DFT results

Crystal  Case  Method  Remark  Shortest bond length between an Hf atom of the adsorbate and an Ta atom of the surface [Å]
CpHf(NMe2)3 + clean Ta(110) adsorption system  not dissociated, surface concentration 0.81E14 cm-2  rev-vdW-DF2  partly dissociated, with a bond stretched by over 18%  3.06